Simulation summary

IrPd2NiGe2 [P2_1/m] was studied in SevenNet-0 (machine-learned potential), where its formation enthalpy equals -0.43 eV atom⁻¹. Within DFT (r2SCAN), ordered Hf0.25Zr0.75N [Pmmm] is found to have a formation enthalpy of -1.99 eV atom⁻¹. Within PET-OMAD-S (machine-learned potential), In5GaAs2P4 [P1] is found to have a formation enthalpy of -0.22 eV atom⁻¹. Within DFT (r2SCAN), GeSiN2O [Cm] (remark: doubtful: it includes the strain energy of another functional's geometry) is found to have a formation enthalpy of -1.26 eV atom⁻¹. Within DFT (r2SCAN), Al2NP [R3m] (remark: doubtful: it includes the strain energy of another functional's geometry) is found to have a formation enthalpy of -0.83 eV atom⁻¹. Within rev-vdW-DF2, MoWO4Cl4 [Pm] is found to have a formation enthalpy of -1.68 eV atom⁻¹. In the lab, VSi2 (P6222) shows a formation enthalpy of -30 kcal/mol (298 K). VSi2 [Fddd] was studied in DFT (LDA), where its formation enthalpy equals -0.55 eV atom⁻¹. Within DFT-PBE, TiMoGeSi3 [C2] (remark: doubtful: it includes the strain energy of another functional's geometry) is found to have a formation enthalpy of -0.38 eV atom⁻¹. Li4TaBiV2O12 [R3] was studied in DFT-PBEsol, where its formation enthalpy equals -2.14 eV atom⁻¹. Within DFT-PBE, Mg3ZnCd2S3Se3 [Cm] is found to have a formation enthalpy of -0.98 eV atom⁻¹. Within DFT (r2SCAN), Ba2ZrTiO6 [P4/mmm] is found to have a formation enthalpy of -3.51 eV atom⁻¹. HfPtS2Se2 [Pm] was studied in optB88-vdW, where its formation enthalpy equals -1.01 eV atom⁻¹. ordered Si0.25Ge0.75O2 [C2] was studied in MACE-MPA-0 (machine-learned potential), where its formation enthalpy equals -2.08 eV atom⁻¹. MgCdZnS2O [Cmc2_1] was studied in DFT-PBE, where its formation enthalpy equals -1.18 eV atom⁻¹. SnHfSi2O8 [Imm2] was studied in SevenNet-l3i5 (machine-learned potential), where its formation enthalpy equals -2.45 eV atom⁻¹. Within DFT-PBEsol, GaAlAsN [Cm] is found to have a formation enthalpy of -0.56 eV atom⁻¹.